Calculated properties

Zn₂SSe (P3m1), -1% biaxial strain in the (0001) plane
functional: SevenNet-0 (machine-learned potential)
min. optical phonon freq. at Γ (imag. as negative): 66.73 cm⁻¹

Ga2TeS (R-3m)
functional: PET-OMat-S (machine-learned potential)
min. optical phonon freq. at Γ (imag. as negative): 42.08 cm⁻¹

VCu2Ge (P4/mmm)
functional: SevenNet-l3i5 (machine-learned potential)
min. optical phonon freq. at Γ (imag. as negative): 105.3 cm⁻¹

InGaAlP3 (Imm2), -1% biaxial strain in the (001) plane
functional: DFT-PBE
min. optical phonon freq. at Γ (imag. as negative): 74.45 cm⁻¹
average electronic part of the relative permittivity: 9.937
zero-frequency electronic refractive index (directional average): 3.152

Ti₂NaCP (P4mm)
functional: PET-OMAD-S (machine-learned potential)
min. optical phonon freq. at Γ (imag. as negative): 107.0 cm⁻¹

Al₄TaNb (Imma)
functional: MACE-MPA-0 (machine-learned potential)
min. optical phonon freq. at Γ (imag. as negative): 81.04 cm⁻¹

AlCu₂ScO₄ (C2/m)
functional: SevenNet-l3i5+D3(BJ) (machine-learned potential)
min. optical phonon freq. at Γ (imag. as negative): 97.83 cm⁻¹

ScGaAs2 (R-3m)
functional: PET-MAD-S 1.6 (machine-learned potential)
min. optical phonon freq. at Γ (imag. as negative): 116.5 cm⁻¹

Nb₄TaHfN₆ (P3m1)
functional: MACE-MPA-0 (machine-learned potential)
min. optical phonon freq. at Γ (imag. as negative): 66.12 cm⁻¹

ZrTe₂, sheet, -0.5% uniaxial strain along a shortest lattice vector
functional: CHGNet 0.3.0 (machine-learned potential)
min. optical phonon freq. at Γ (imag. as negative): 69.50 cm⁻¹

GeSi₂ (I4̄m2), +1% biaxial strain in the (001) plane
functional: DFT-PBEsol
min. optical phonon freq. at Γ (imag. as negative): 94.05 cm⁻¹

NiSi₃P₄ (I4̄2m)
functional: DFT (r2SCAN)
min. optical phonon freq. at Γ (imag. as negative): 149.6 cm⁻¹